Simulation summary

r2SCAN+U predicts that Na2CrSiO4(CO3) (space group P21/m) has an electron density-of-states effective mass of 10 m_e, an electron effective density of states (Nc) at 300 K of 8e+20 cm^-3, an energy of the next same-spin conduction band above the lowest conduction band of 0.00 eV, an E_CBM(opposite spin) − E_CBM of 1.75 eV, an effective hole mass of 4.0 m_e and a hole DOS mass m_dh of 3.0 m_e.
r2SCAN+rVV10 predicts that CrFr4Te4 (space group I-42m, No. 121) has an electron density-of-states effective mass of 5.1 m_e, an electron effective density of states (Nc) at 300 K of 2.9e+20 cm^-3, an energy of the next same-spin conduction band above the lowest conduction band of 0.01 eV, an effective hole mass of 7.0 m_e, a hole DOS mass m_dh of 9.2 m_e and an effective density of states at the valence band edge at 300 K of 7e+20 cm^-3.
r2SCAN predicts that Na3ScTi2Se6 (space group C2/m) has an electron density-of-states effective mass of 2.3 m_e, an electron effective density of states (Nc) at 300 K of 8.9e+19 cm^-3, an energy of the next same-spin conduction band above the lowest conduction band of 0.08 eV, an effective hole mass of 16 m_e, a hole DOS mass m_dh of 12 m_e and an effective density of states at the valence band edge at 300 K of 1.1e+21 cm^-3.
r2SCAN predicts that hexagonal europium trihydroxide has an electron density-of-states effective mass of 20 m_e, an electron effective density of states (Nc) at 300 K of 2.3e+21 cm^-3, an energy of the next same-spin conduction band above the lowest conduction band of 0.00 eV, an E_CBM(opposite spin) − E_CBM of 3.73 eV, an effective hole mass of 4.2 m_e and a hole DOS mass m_dh of 4.7 m_e.
r2SCAN gives IrAgLi2F8 (space group Cmmm, No. 65) an electron density-of-states effective mass of 6.1 m_e, an electron effective density of states (Nc) at 300 K of 3.8e+20 cm^-3, an energy of the next same-spin conduction band above the lowest conduction band of 0.05 eV, an effective hole mass of 13 m_e, a hole DOS mass m_dh of 10 m_e and an effective density of states at the valence band edge at 300 K of 8.5e+20 cm^-3.
r2SCAN+rVV10 gives TlIn2NpCl6 (space group C2/m) an electron density-of-states effective mass of 2.0 m_e, an electron effective density of states (Nc) at 300 K of 6.9e+19 cm^-3, an energy of the next same-spin conduction band above the lowest conduction band of 0.01 eV, a hole DOS mass m_dh of 21 m_e, an effective density of states at the valence band edge at 300 K of 2.4e+21 cm^-3 and a splitting between the top valence band and the next same-spin band of 0.15 eV.
r2SCAN+U+rVV10 gives CoFrBr3 (space group P6_3/mmc, No. 194) an electron density-of-states effective mass of 11 m_e, an electron effective density of states (Nc) at 300 K of 9.4e+20 cm^-3, an energy of the next same-spin conduction band above the lowest conduction band of 0.00 eV, an effective hole mass of 2.2 m_e, a hole DOS mass m_dh of 4.6 m_e and an effective density of states at the valence band edge at 300 K of 2.5e+20 cm^-3.
r2SCAN+rVV10 gives MnGdTlS3 (space group Cmcm, No. 63) an electron density-of-states effective mass of 4.4 m_e, an electron effective density of states (Nc) at 300 K of 2.3e+20 cm^-3, an energy of the next same-spin conduction band above the lowest conduction band of 0.08 eV, an effective hole mass of 1.6 m_e, a hole DOS mass m_dh of 2.7 m_e and an effective density of states at the valence band edge at 300 K of 1.1e+20 cm^-3.
HSE06 gives SnCrRu2 (space group Fm-3m, No. 225) an electron density-of-states effective mass of 2.5 m_e, an electron effective density of states (Nc) at 300 K of 9.6e+19 cm^-3, an effective hole mass of 0.41 m_e, a hole DOS mass m_dh of 0.40 m_e and an effective density of states at the valence band edge at 300 K of 6.4e+18 cm^-3.
r2SCAN+U predicts that cobaltic fluoride (space group C2/c, No. 15) has an electron density-of-states effective mass of 14 m_e, an electron effective density of states (Nc) at 300 K of 1.4e+21 cm^-3, an energy of the next same-spin conduction band above the lowest conduction band of 0.00 eV, an effective hole mass of 7.3 m_e, a hole DOS mass m_dh of 13 m_e and an effective density of states at the valence band edge at 300 K of 1.2e+21 cm^-3.
r2SCAN+U predicts that Mn2V3WP6O24 (space group P1, No. 1) has an electron density-of-states effective mass of 15 m_e, an electron effective density of states (Nc) at 300 K of 1.5e+21 cm^-3, an energy of the next same-spin conduction band above the lowest conduction band of 0.01 eV, an effective hole mass of 11 m_e, a hole DOS mass m_dh of 7.3 m_e and an effective density of states at the valence band edge at 300 K of 4.9e+20 cm^-3.
r2SCAN+rVV10 gives RaPuCl6 (space group R-3) an electron density-of-states effective mass of 8.6 m_e, an electron effective density of states (Nc) at 300 K of 6.3e+20 cm^-3, an energy of the next same-spin conduction band above the lowest conduction band of 0.32 eV, an E_CBM(opposite spin) − E_CBM of 1.04 eV, an effective hole mass of 13 m_e and a hole DOS mass m_dh of 9.1 m_e.
r2SCAN+rVV10 gives Rb2NaLuI6 (space group Fm-3m) an electron density-of-states effective mass of 3.8 m_e, an electron effective density of states (Nc) at 300 K of 1.8e+20 cm^-3, an energy distance from the lowest conduction band to the next of 0.00 eV, an effective hole mass of 1.2 m_e, a hole DOS mass m_dh of 5.2 m_e and an effective density of states at the valence band edge at 300 K of 3e+20 cm^-3.
r2SCAN+rVV10 predicts that LaRb5O4 (space group Pmmn, No. 59) has an electron density-of-states effective mass of 0.48 m_e, an electron effective density of states (Nc) at 300 K of 8.4e+18 cm^-3, an energy distance from the lowest conduction band to the next of 1.42 eV, an effective hole mass of 3.7 m_e, a hole DOS mass m_dh of 3.5 m_e and an effective density of states at the valence band edge at 300 K of 1.6e+20 cm^-3.
r2SCAN+U gives TaPaMn2O8 (space group Imm2, No. 44) an electron density-of-states effective mass of 5.5 m_e, an electron effective density of states (Nc) at 300 K of 3.2e+20 cm^-3, an energy of the next same-spin conduction band above the lowest conduction band of 0.19 eV, an E_CBM(opposite spin) − E_CBM of 1.67 eV, an effective hole mass of 1.2 m_e and a hole DOS mass m_dh of 0.98 m_e.
r2SCAN predicts that PtSbP (space group P2_13, No. 198) has an electron density-of-states effective mass of 0.63 m_e, an electron effective density of states (Nc) at 300 K of 1.3e+19 cm^-3, an energy distance from the lowest conduction band to the next of 0.00 eV, an effective hole mass of 0.22 m_e, a hole DOS mass m_dh of 1.2 m_e and an effective density of states at the valence band edge at 300 K of 3.5e+19 cm^-3.